Calculated properties

## Al₃Er (space group Pm3̄m, No. 221), partner: Mg(0001)
r²SCAN+rVV10 results
work of adhesion to Mg(0001) by r2SCAN+rVV10: 1.93 J/m²

## SrThN2 (space group R-3m), partner: Mg(0001), face: (0 0 1)
r²SCAN+rVV10 results
work of adhesion to Mg(0001) by r2SCAN+rVV10: 0.62 J/m²
wetting ratio with Mg(0001) by r2SCAN+rVV10: 0.43
energy of the interface with Mg(0001) by r2SCAN+rVV10: 1.56 J/m²

## NiY₂KC₅ (space group Pmn2₁, No. 31), partner: Mg(0001)
r²SCAN+rVV10 results
work of adhesion to Mg(0001) by r2SCAN+rVV10: 0.40 J/m²
wetting ratio with Mg(0001) by r2SCAN+rVV10: 0.28
energy of the interface with Mg(0001) by r2SCAN+rVV10: 0.68 J/m²

## Pt₈Nd₃Na (space group R3m, No. 160)
r²SCAN+rVV10 results
work of adhesion to Mg(0001) by r2SCAN+rVV10: 2.33 J/m²
wetting ratio with Mg(0001) by r2SCAN+rVV10: 1.64

## Al₃Ir (space group P6₃/mmc, No. 194), partner: Mg(0001)
r²SCAN+rVV10 results
work of adhesion to Mg(0001) by r2SCAN+rVV10: 1.76 J/m²
wetting ratio with Mg(0001) by r2SCAN+rVV10: 1.24
energy of the interface with Mg(0001) by r2SCAN+rVV10: 0.67 J/m²

## ZrAl3 (space group P63/mmc), partner: Mg(0001)
r²SCAN+rVV10 results
work of adhesion to Mg(0001) by r2SCAN+rVV10: 1.70 J/m²

## Nd2PtAl3 (space group R-3m), partner: Mg(0001)
r²SCAN+rVV10 results
work of adhesion to Mg(0001) by r2SCAN+rVV10: 2.22 J/m²
wetting ratio with Mg(0001) by r2SCAN+rVV10: 1.57

## Ni₂CoThY₃KC₉ (space group Pmn2₁, No. 31), partner: Mg(0001)
r²SCAN+rVV10 results
work of adhesion to Mg(0001) by r2SCAN+rVV10: 0.40 J/m²
wetting ratio with Mg(0001) by r2SCAN+rVV10: 0.28
energy of the interface with Mg(0001) by r2SCAN+rVV10: 0.65 J/m²

## MgMoN2 (space group P63/mmc)
r²SCAN+rVV10 results
work of adhesion to Mg(0001) by r2SCAN+rVV10: 1.14 J/m²

## AlNiHf₆Sb (space group I4cm, No. 108)
r²SCAN+rVV10 results
work of adhesion to Mg(0001) by r2SCAN+rVV10: 2.19 J/m²
wetting ratio with Mg(0001) by r2SCAN+rVV10: 1.55

## Ta₆CN₂ (space group P3̄1m, No. 162), partner: Mg(0001)
r²SCAN+rVV10 results
work of adhesion to Mg(0001) by r2SCAN+rVV10: 2.36 J/m²
wetting ratio with Mg(0001) by r2SCAN+rVV10: 1.67
energy of the interface with Mg(0001) by r2SCAN+rVV10: 0.87 J/m²